{"formula": "ordered GeS0.25Se0.25Te0.5", "sg": "R-3m, rhombohedral", "case": "at 1.5 gigapascals", "xc": "HSE06", "calculated band gap [eV]": 0.4}
{"formula": "ordered KLi2P0.5Sb0.5", "sg": "Pmm2, orthorhombic", "xc": "PBEsol", "atomic volume [Å³ per atom]": 24}
{"formula": "ordered MgS0.8Te0.2", "sg": "I-4m2, tetragonal", "case": "-1% biaxial strain parallel to (001)", "xc": "LDA", "energy difference ΔE with respect to the unstrained lattice [meV/atom]": 0.670, "direction-averaged in-plane stress σip (positive for tension) [GPa]": -0.467}
{"formula": "ordered Hf0.75Zr0.25N", "sg": "Pmm2, orthorhombic", "case": "constrained to the Hf3TiN4 lattice", "xc": "r2SCAN", "room-temperature resistivity [uOhm cm]": 15}